Computed values

Within rev-vdW-DF2, Hf1 O4 Ti1 (No. 113) is found to have a volume per atom of 11 Å3/atom.
Within LDA, Ba2 O6 Ti1 Zr1 (No. 225) (at a pressure of 20 GPa) is found to have a volume per atom of 12 Å3/atom.
Ge2 Ni3 Pd1 Si2 (No. 6) (-1% (001) biaxial strain) was studied in PBE, where its volume per atom equals 14 Å3/atom.
Within PET-MAD-S 1.6 (machine-learned potential), Cd5HgTe6 (C2/m) (at 4 GPa) is found to have a volume per atom of 26 Å3/atom.